## monoclinic HfO$_2$, Al-Cu pair (Al$_{Hf}$–Cu$_{i}$), charge +3, spin 1/2, about C1 symmetry, nucleus: Hf with 7 O at 2.02 to 2.21 Å, 2.18 Å from the atom with the most spin
DD-PBE0 on HSE06 geometries results
remark: the isotropic part lacks core polarization
isotropic hyperfine coupling constant of ¹⁷⁷Hf: -16.0 MHz
axial part (A∥ − A$_{iso}$)/2 of the ¹⁷⁷Hf hyperfine tensor: 0.63 MHz